When TiBr4 adsorbed on Si-terminated C54-TiSi2(111) precovered with 17.6 Ti per nm² (1.36 nm² cell) is calculated with r²SCAN+rVV10//rev-vdW-DF2 (remark: the same calculation in rev-vdW-DF2 missed its lab check on clean surfaces; the program warned about an electronic state; it may split as it lands), the adsorption energy E$_{ads}$ (negative = bound) is -6.29 eV.
We ran optB88-vdW//rev-vdW-DF2 on cymene adsorbed on Ru(10-11) (cymene: p-cymene) (remark: the same calculation in rev-vdW-DF2 missed its lab check) and found that its adsorption energy E$_{ads}$ (negative = bound) is -2.82 eV and its formation energy ΔE$_{f}$ with respect to gaseous CH$_{4}$ and H$_{2}$ is 5.72 eV.
We ran optB88-vdW//rev-vdW-DF2 on SiBr3Cl adsorbed on Mo/Si-terminated tetragonal MoSi2(110) (remark: the same calculation in rev-vdW-DF2 missed its lab check) and found that its adsorption energy E$_{ads}$ (negative = bound) is -2.51 eV and its E$_{f}$ (vs. HCl(g), SiH$_{4}$(g), HBr(g), H$_{2}$(g)) is -5.63 eV.
We ran RPBE-D3//r²SCAN+rVV10 on CoCp2 adsorbed on Si(100)-(2×1), with one OH and one H on each dimer, and every OH on the same side of the row (associative (non-dissociative) adsorption at 0.85 nm⁻²) (remark: not checked against measurements; the gap nearly closes, so it's sensitive to the cell and method) and found that its adsorption energy (negative if bound) is -0.59 eV.